Simulation summary

| Compound | Symmetry | Case | Theory | Remark | Result |
|---|---|---|---|---|---|
| Mg$_{2}$(BO$_{3}$)F | Pnma, #62 | missing O atom, on the 4c site with fractional coordinates (0.03, 0.25, 0.86) | r2SCAN with HSE06 band edges | further charges may be stable | number of unpaired electrons in the +2 charge state 0.00; number of unpaired electrons in the +1 charge state 1; number of unpaired electrons in the 0 charge state 0.00; number of unpaired electrons in the -1 charge state 1; number of unpaired electrons in the -2 charge state 0.00 |
| Na$_{2}$BaMg(PO$_{4}$)$_{2}$(0001) surface | P$\bar{3}$, #147 | terminated by a half-occupied layer of Ba, with O beneath, from the bulk band edges | HSE06 | - | VBM depth below vacuum 6.3 eV |
| antifluorite distrontium silicide(331) surface | - | Sr-terminated, with Si beneath, from the bulk band edges | HSE06 | - | VBM depth below vacuum 3.1 eV |
| Mg3HgTe4 | P-43m | interstitial Mg, in the growth that favours it most | r2SCAN+rVV10 with HSE06 band edges | further charges may be stable | charge-state +2 formation energy (E$_{F}$ at the VB maximum) -0.94 eV; charge-state +1 formation energy (E$_{F}$ at the VB maximum) 0.95 eV; charge-state 0 formation energy (E$_{F}$ at the VB maximum) 2.91 eV |
| ZnAlSbTe | R3m, #160 | missing Al atom | HSE06 | further charges may be stable | (+1/−1) defect level above the top of the valence band 0.59 eV; (+1/−1) defect level below the bottom of the conduction band 1.46 eV; (−1/−2) defect level above the top of the valence band 0.70 eV; (−1/−2) defect level below the bottom of the conduction band 1.35 eV; (−2/−3) defect level above the top of the valence band 1.28 eV; (−2/−3) defect level below the bottom of the conduction band 0.77 eV |
| KBa4Sb3O | I4/mcm | neutral O vacancy, O-rich | r2SCAN+rVV10 | - | E$_{f}$ (unrelaxed) 6.48 eV; change in total magnetic moment 0.0 Bohr magnetons |
| LaPdSbO$_{6}$ | P312, #149 | Pr at the La position, reservoirs: phases into which the host would decompose | r2SCAN with HSE06 band edges | - | charge-state 0 formation energy (E$_{F}$ at the VB maximum) 0.09 eV |
| 2H-molybdenum(IV) sulfide | - | vacancy–O defect pair (v$_{S}$–O$_{S}$) | HSE06 | - | complex binding energy (p-type limit, E$_{F}$ = E$_{v}$, positive if bound) 0.10 eV; complex binding energy (E$_{F}$ = E$_{v}$ + E$_{g}$/2, positive if bound) 0.10 eV; complex binding energy (n-type limit, E$_{F}$ = E$_{c}$, positive if bound) 0.07 eV; complex binding energy (neutral pair from neutral constituents, positive if bound) 0.10 eV |
| stannite Cu$_{2}$HgGeS$_{4}$ | I$\bar{4}$2m, #121 | Cu antisite on the Hg site | r2SCAN with HSE06 band edges | - | (0/−1) defect level above the top of the valence band 0.06 eV; (0/−1) defect level below the bottom of the conduction band 1.02 eV |
| wurtzite GaN | P63mc | O on N's site next to interstitial N | r²SCAN | the host may rearrange around O_N–N_i(+1) | complex binding energy ((O$_{N}$-N$_{i}$)$^{+1}$ from O$_{N}^{+1}$ + N$_{i}^{0}$, positive if bound) 0.19 eV |
| LaBiOTe$_{2}$ | P4/nmm, #129 | - | r2SCAN+rVV10 | - | layer exfoliation energy 30.3 meV/Å²; per-atom exfoliation energy 56 meV/atom; single-layer ionisation potential 5.32 eV |
| Al$_{2}$Se$_{3}$ (aluminium selenide) | Cc, #9 | Al self-interstitial, growth conditions giving the lowest defect formation energy | r2SCAN with HSE06 band edges | further charges may be stable | charge-state +3 formation energy (E$_{F}$ at the VB maximum) -2.02 eV; charge-state +2 formation energy (E$_{F}$ at the VB maximum) -0.32 eV; charge-state +1 formation energy (E$_{F}$ at the VB maximum) 0.53 eV; charge-state 0 formation energy (E$_{F}$ at the VB maximum) 2.92 eV; charge-state -1 formation energy (E$_{F}$ at the VB maximum) 5.25 eV; charge-state -2 formation energy (E$_{F}$ at the VB maximum) 8.41 eV |
| ZnGeAsP | Cc, #9 | missing Ge atom | HSE06 | further charges may be stable | (+2/0) defect level above the top of the valence band 0.00 eV; (+2/0) defect level below the bottom of the conduction band 1.60 eV; (0/−2) defect level above the top of the valence band 1.37 eV; (0/−2) defect level below the bottom of the conduction band 0.24 eV; (−2/−4) defect level above the top of the valence band 1.52 eV; (−2/−4) defect level below the bottom of the conduction band 0.09 eV |
| Hg$_{4}$BeSe$_{5}$ (mercury beryllium selenide) | I$\bar{4}$, #82 | Hg self-interstitial | DD-RSH-CAM | further charges may be stable | (+2/+1) defect level above the top of the valence band 0.77 eV; (+2/+1) defect level below the bottom of the conduction band 0.00 eV; (+1/0) defect level above the top of the valence band 0.77 eV; (+1/0) defect level below the bottom of the conduction band 0.00 eV |
| Hf$_{3}$CN$_{2}$(010) surface | Immm, #71 | Hf$_{3}$CN$_{2}$-terminated, with Hf$_{3}$CN$_{2}$ beneath | r²SCAN | - | mean tensile surface stress (τ$_{11}$ + τ$_{22}$)/2 3.8 N/m |
| InNbO4 | C2/m | In vacancy | r2SCAN with HSE06 band edges | further charges may be stable | luminescence band width at room temperature for capture of an electron by the defect with charge +1 0.83 eV |
| AgCuGa2Se4 | I-4 | Ag vacancy, in the growth that favours it most | r2SCAN with HSE06 band edges | - | energy of defect formation with the Fermi level at the gap centre -0.10 eV |
| monoclinic hafnium dioxide | P2$_{1}$/c, #14 | S–La defect pair (S$_{O}$–La$_{Hf}$) | HSE06 | a level of La_Hf–S_O may be missing | complex binding energy ((La$_{Hf}$-S$_{O}$)$^{+1}$ from La$_{Hf}^{-1}$ + S$_{O}^{+2}$, positive if bound) 0.99 eV; complex binding energy ((La$_{Hf}$-S$_{O}$)$^{-1}$ from La$_{Hf}^{-1}$ + S$_{O}^{0}$, positive if bound) 0.44 eV |
| C$_{6}$H$_{10}$Cu$_{4}$I$_{4}$N$_{8}$S$_{2}$ | P$\bar{1}$, #2 | - | r2SCAN+rVV10 | - | calculated 1L band gap 1.76 eV; calculated smallest direct gap of the isolated layer 1.80 eV; calculated single-layer band gap including spin-orbit interaction 1.72 eV |
| LiAlSi$_{2}$O$_{6}$ | C2/c, #15 | B at the Si position | r2SCAN with HSE06 band edges | further charges may be stable | luminescence band width at room temperature for capture of an electron by the defect with charge 0 0.93 eV |
| ScAsS3 | Pnma | interstitial H | HSE06 | - | (+1/−1) defect level above the top of the valence band 1.45 eV; (+1/−1) defect level below the bottom of the conduction band 0.14 eV |
| K$_{3}$CaHP$_{2}$O$_{8}$(001) surface | C2/m, #12 | terminated by a half-occupied layer of KH, with O beneath | r²SCAN | - | vertical relaxation of surface potassium (negative towards the centre of the slab) -0.27 Å; vertical relaxation of surface hydrogen (negative towards the centre of the slab) 0.10 Å |
| BaRuO$_{4}$ (barium ruthenium oxide) | P2$_{1}$/c, #14 | neutral missing Ru atom, at the Ru-rich extreme | r²SCAN | - | E$_{f}$ (unrelaxed) 11.79 eV; change in total magnetic moment 2 Bohr magnetons |
| C$_{9}$H$_{6}$CrO$_{3}$ ((benzene)tricarbonylchromium) | P2$_{1}$/m, #11 | missing Cr atom | DD-RSH-CAM | - | (0/−1) defect level above the top of the valence band 1.94 eV; (0/−1) defect level below the bottom of the conduction band 3.98 eV; (−1/−2) defect level above the top of the valence band 4.64 eV; (−1/−2) defect level below the bottom of the conduction band 1.28 eV |